First-principles data

formula, space group, system, theory, remark, result
unsupported 8-cation-layer ZrO₂ (1̄01) slab cleaved from the monoclinic P21/c phase, -, "HCl adsorbed on both faces, 1 per 35 Å² on each", r2SCAN on r2SCAN+rVV10 geometries, not checked against measurements, "surface energy per unit area (mean of both faces, relative to the crystal and free HCl at 0 K) 0.46 J/m²; formation energy relative to monoclinic P21/c bulk and gas-phase HCl at 0 K 126.5 meV per cation; average adsorption energy E_ads per HCl molecule, referenced to the clean slab (negative if favourable) -2.224 eV"
a free-standing (111) film of 5 cation layers cut from polar orthorhombic (Pca21) HfO2, -, "polar axis c, at +3% biaxial strain, with 1 × (OH⁻ added on the positive face and H⁺ added on the negative face) per 48 Å² cell", r2SCAN on r2SCAN+rVV10 geometries, not checked against measurements, "surface energy per unit area (mean of both faces, relative to the equally strained crystal and free H2O at 0 K) 1.20 J/m²; energy relative to the bulk monoclinic (P21/c) phase without strain and free H2O at 0 K 473.1 meV per cation; energy of the corresponding bulk at the same strain with respect to unstrained monoclinic (P21/c) bulk 116.9 meV per cation; H₂O uptake energy of the bare film, normalised to the number of charge pairs placed on its faces (negative if favourable) -2.085 eV"
free-standing (101) slab of nonpolar orthorhombic (Pbcn) Hf₀.₅Zr₀.₅O₂ with 7 cation layers, -, "indices defined for lattice constants 4.9, 5.7, 5.2 Å, hafnium and zirconium occupying alternate planes, nothing adsorbed", one-shot HSE06 on r2SCAN+rVV10 orbitals and geometries, not checked against measurements, "surface energy per unit area (mean of both faces) 1.55 J/m²; excess energy over the monoclinic bulk crystal (space group P21/c) 647.8 meV per cation; polymorph energy of the bulk from which the slab was cut, measured from the monoclinic (P21/c) bulk 82.2 meV per cation"
RuAl, Pm3̄m, "crystal surface cut parallel to the (5 5 1̄) plane, vicinal of (110), no reconstruction, 2nd-lowest-energy step termination at mid-range μ in PBEsol, lowest CN = 7 (Ru), Al step excess of −0.5 atoms per period over bulk and terrace contributions", LDA on rescaled PBEsol geometries, not checked against measurements, surface energy per unit area (chemical potentials midway between the pure elements' limits) 3.03 J/m²
TiSi, Pnma, "(111) surface, outer planes as cut: Ti/Si/Ti/Si at depths of 0.0/0.3/0.4/1.0 Å, axes: 6.5 × 3.6 × 5.0 Å", r2SCAN+rVV10//rev-vdW-DF2, not checked against measurements, surface energy per unit area 2.63 J/m²
substrate-free film of 4 cation layers cut parallel to (101̄0) from a wurtzite-type AlN crystal (P63mc), -, bare surfaces, r2SCAN on r2SCAN+rVV10 geometries, not checked against measurements, surface energy per unit area (mean of both faces) 2.44 J/m²; energy referenced to the bulk hexagonal wurtzite (P63mc) crystal 588.1 meV per cation; absolute vacuum-level difference between the two surfaces 0.01 eV
isolated ZnO(100) slab of 8 cation planes built from the B1 (Fm-3m) phase, -, bare surfaces, r2SCAN on r2SCAN+rVV10 geometries, not checked against measurements, surface energy per unit area (mean of both faces) 0.82 J/m²; energy referenced to the bulk hexagonal wurtzite (P63mc) crystal 319.9 meV per cation; energy of the crystal that it was cut from relative to the bulk wurtzite (P63mc) phase 203.3 meV per cation; absolute vacuum-level difference between the two surfaces 0.00 eV